Calculated properties

Within PBEsol at r²SCAN's lattice, interstitial H in zinc-blende GaAs [F-43m] (charge -1, C3v symmetry) is found to have a bond length H-Ga (at the defect, 64-site cell, one k-point) of 1.676 Å. Within HSE06 at r²SCAN's lattice, the H<sub>i</sub>–V<sub>O</sub> center in monoclinic ZnGaInO<sub>4</sub> [P2/m] (row-ordered Ga/Zn, charge state +1, Cs symmetry) is found to have a bond length H-Ga (at the defect, 84-site cell, one k-point) of 1.793 Å. A vacancy of O next to interstitial H in β-Ga2O3 [C2/m] (charge +1, at a 3-fold site of O, Cs symmetry) was studied in RPBE at r²SCAN's lattice (remark: the H fills the vacancy), where its bond length H-Ga (at the defect) equals 1.632 Å. The H<sub>i</sub>–P<sub>N</sub> center in GaN (charge state -1, Cs symmetry) was studied in HSE06 at r²SCAN's lattice, where its bond length H-Ga (the shortest at the defect) equals 1.639 Å.